Simulation summary

- monoclinic Cr2Ti2C3 (No. 12): optB86b-vdW (remark: doubtful: it includes the strain energy of another functional's geometry) formation energy -0.60 eV per atom
- Al2CO (I-42d): GGA-PBEsol formation energy -1.27 eV per atom